| Crystal | Symmetry | Functional | RMS Fermi velocity vF,rms [10⁵ m/s] | Plasma energy along the a direction [eV] | Plasma energy along the b direction [eV] | Intraband plasma frequency for c-axis polarisation [eV] |
|---|---|---|---|---|---|---|
| NaCu2Al3 | P6/mmm | r2SCAN | 7.43 | 5.49 | 5.49 | 6.25 |